Simulation summary

Tl5Cu4Sc10S20 (P2/m) by r2SCAN+rVV10 => net spin moment 0.0 μ_B/atom
NaYBr4 (P2/c) by DFT (r2SCAN) => net spin moment 0.0 μ_B/atom
Ag2Au4Ga3Al3O12 (Pc) by hybrid DFT (HSE06) => net spin moment 0.0 μ_B/atom
HfSnO3 (P21/c) by hybrid DFT (HSE06) => net spin moment 0.0 μ_B/atom
xenotime-type LuAsO4 by DFT (r2SCAN) => net spin moment 0.0 μ_B/atom
SrCaCo2Si2 (Pmma) by DFT (r2SCAN) => net spin moment 0.0 μ_B/atom
CsBe6Si9P15 (Cm) by r2SCAN+rVV10 => net spin moment 0.0 μ_B/atom
La2ZrS5 (Pnma) by r2SCAN+rVV10 => net spin moment 0.0 μ_B/atom
Sc6Ni14PtSi7 (R3m) by DFT (r2SCAN) (remark: the magnetic order is undecided) => net spin moment 0.0 μ_B/atom
KNaCdTe2 (Pnma) by r2SCAN+rVV10 => net spin moment 0.0 μ_B/atom
BaCuInS3 (Pmn21) by r2SCAN+rVV10 => net spin moment 0.0 μ_B/atom
Cs2Pb2Ti2O7 (P-3m1) by DFT (r2SCAN) => net spin moment 0.0 μ_B/atom